{"compound": "Fe3Se2S4", "space_group": "P21/c", "system": "element: Fe", "method": "r²SCAN+U+V", "average U value from linear response theory with r²SCAN [eV]": 7.56, "r2SCAN linear-response inter-site V averaged over the ligands [eV]": 0.56}
{"compound": "SmCrSe3", "space_group": "Pnma", "system": "element: Cr", "method": "r²SCAN+U+V", "average U value from linear response theory with r²SCAN [eV]": 6.10, "r2SCAN linear-response inter-site V averaged over the ligands [eV]": 0.48}